First-principles data

When D022 HfAl3 [I4/mmm] is calculated with r2SCAN+rVV10, the current spin polarization (I_maj − I_min)/(I_maj + I_min) is 0.0 %, the Fermi velocity (RMS average) is 7.57 10⁵ m/s, the minimum plasma energy ħω_p over all directions is 4.77 eV, the resistivity–MFP product is 15.1 10⁻¹⁶ Ω m², the resistivity times electron mean free path along the axis where the product is smallest is 14.8 10⁻¹⁶ Ω m² and the ρλ along the worst axis is 15.9 10⁻¹⁶ Ω m².
When KSnBr3 [R3c] is calculated with HSE, the calculated E_gap is 2.69 eV.